[rev-vdW-DF2] C6H3I3 (space group P212121), at 1.5 gigapascals: mean electron mass = 1.75 electron masses
[GGA-PBEsol] Ga2AlAs2P (space group Imm2) (remark: doubtful): mean electron mass = 0.08 electron masses
[r²SCAN+rVV10] MgZnSn2P4O16 (space group C2/m): mean electron mass = 0.49 electron masses
[GGA-PBEsol] CuSnCl3 (space group Pm): mean electron mass = 0.60 electron masses
[GGA-PBEsol] Fe2P2O7 (space group C2/m) (remark: doubtful: the gap is so narrow that the bands may be inverted): mean electron mass = 8.85 electron masses
[TASK] rock-salt NaF (space group Fm-3m): mean electron mass = 0.62 electron masses
[DFT-LDA] AgGaTeS (space group I212121): mean electron mass = 0.07 electron masses
[AK13] Sc2ZnGeO5 (space group P3m1) (remark: doubtful): mean electron mass = 0.70 electron masses